{"compound": "AlMo₅Nb₆", "space_group": "C2/m, no. 12", "system": "Zr substituting for Nb (Zr_Nb) (next to 2 Al, 6 Mo and 6 Nb), substituted fraction x = 1/12", "method": "r²SCAN+SOC", "remark": "doubtful: it includes the strain energy of another functional's geometry", "substitution energy [eV]": 0.28}
{"compound": "Pt2CuIn4", "space_group": "R-3m", "system": "(10-11) surface, 3.7 Å film", "method": "LDA", "density of states within about 0.2 eV of the Fermi level [states/eV per atom]": 0.533}
{"compound": "(001) In₂Sc₄O surface", "space_group": "I4/mmm, no. 139", "system": "7.5 Å thick film", "method": "r²SCAN", "density of states within about 0.2 eV of the Fermi level [states/eV per atom]": 0.452}
{"compound": "TiSiC₂", "space_group": "P4̄m2, no. 115", "method": "PBEsol", "remark": "without LO-TO splitting", "top optical phonon [cm-1]": 807}
{"compound": "(111) L12 Rh₃Ti surface", "system": "13.2 Å thick film", "method": "PBEsol", "density of states within about 0.2 eV of the Fermi level [states/eV per atom]": 1.024}
{"compound": "In₂Pt₃CuCe₄", "space_group": "Amm2, no. 38", "method": "PET-OMat-S (machine-learned potential)", "shear modulus (Hill average) [GPa]": 33.66, "Young's modulus (Hill average) [GPa]": 89.14, "highest zone-centre vibration of the computed cell [cm⁻¹]": 161.2, "energy of mixing from Ce2Pt2In and Ce2Cu2In in the P4/mbm structure [meV/atom]": -16.77, "Poisson's ratio (Hill average)": 0.324, "longitudinal speed of sound in a polycrystal [km/s]": 3.541}
{"compound": "(010) CuBSe₂ surface", "space_group": "Pna2₁, no. 33", "system": "7.3 Å thick film", "method": "PBEsol", "surface energy [J/m2]": 0.32}
{"compound": "(001) In₃Pd₂Ca₂ surface", "space_group": "C2/m, no. 12", "system": "13.6 Å thick film", "method": "r²SCAN", "density of states within about 0.2 eV of the Fermi level [states/eV per atom]": 0.616}
{"compound": "MgHg3Te4", "space_group": "R3m", "system": "(11-20) surface, 4.6 Å film", "method": "HSEsol", "remark": "doubtful: it includes the strain energy of another functional's geometry", "surface energy [J/m2]": 0.19}
{"compound": "(112̄0) CuYSi surface", "space_group": "P6₃/mmc, no. 194", "system": "10.2 Å thick film", "method": "TASK", "work function [eV]": 3.47}
{"compound": "AuBa₂P", "space_group": "R3m, no. 160", "system": "Si substituting for P (Si_P), substituted fraction x = 1/7", "method": "r²SCAN+D3(BJ)-ATM", "net spin moment of the cell [μB]": 1, "largest spin moment on one atom [μB]": 0.145}
{"compound": "Y₃CaLi₂S₆", "space_group": "C2/m, no. 12", "method": "r²SCAN", "bulk modulus [GPa]": 60}
{"compound": "KNaEuNbO5", "space_group": "P4/nmm", "method": "PBE0", "theoretical gap between filled and empty levels [eV]": 4.384, "largest spin moment on one atom [μB]": 6.003}
{"compound": "FeTi₃Zr₃Se₂", "space_group": "P31m, no. 157", "method": "PET-OMat-S (machine-learned potential)", "shear modulus (Hill average) [GPa]": 59.40, "Young's modulus (Hill average) [GPa]": 152.9, "elastic constant C11 [GPa]": 196.3, "elastic constant C12 [GPa]": 85.43, "elastic constant C13 [GPa]": 80.63, "elastic constant C33 [GPa]": 192.0}
{"compound": "YAuSi", "space_group": "P-62m", "system": "(10-10) surface, 18.0 Å film", "method": "r²SCAN", "work function [eV]": 2.94}
{"compound": "W₈Nb₂Ta", "space_group": "C2/m, no. 12", "method": "MACE-MPA-0 (machine-learned potential)", "volume [Å³/atom]": 16.6}
{"compound": "Zn₂HgS₃", "space_group": "Fdd2, no. 43", "method": "GLLB-SC", "theoretical smallest direct gap [eV]": 2.096}
{"compound": "(010) Sn₂BaCs₂S₄ surface", "space_group": "C2/m, no. 12", "system": "6.2 Å thick film", "method": "PBEsol", "ionization energy [eV]": 4.25}
{"compound": "(110) Ru₂WTi₃ surface", "space_group": "P4/mmm, no. 123", "system": "4.3 Å thick film", "method": "HSE06", "remark": "doubtful: it includes the strain energy of another functional's geometry", "surface energy [J/m2]": 2.66}
{"compound": "Ti2In2N", "space_group": "R-3m", "system": "(10-11) surface, 8.1 Å film", "method": "PBEsol", "density of states within about 0.2 eV of the Fermi level [states/eV per atom]": 0.725}
{"compound": "Ga₆PAs₂Sb₃", "space_group": "P3m1, no. 156", "system": "neutral Sb antisite on the As site (Sb_As) (site 1 of 2), 36 atoms per supercell", "method": "OFR2", "theoretical gap between filled and empty levels [eV]": 0.000}
{"compound": "Sr2IrGe", "space_group": "R3m", "system": "Ni substituting for Ir, 14.3% Ni", "method": "r²SCAN", "lattice constant a [Å]": 4.273, "lattice constant c [Å]": 24.89, "mean distance from the doped site to its 3 nearest neighbours [Å]": 2.409, "change in volume per atom [%]": -0.848}
{"compound": "ZnIn2SiN4", "space_group": "Fmm2", "method": "vdW-DF3-opt2", "theoretical band gap [eV]": 0.88}
{"compound": "Pd₂GeO₆", "system": "N substituting for O (N_O) (next to 2 Ge and 1 Pd) in a sheet, substituted fraction x = 1/30", "method": "HSE06", "remark": "doubtful", "electron affinity [eV]": 6.10}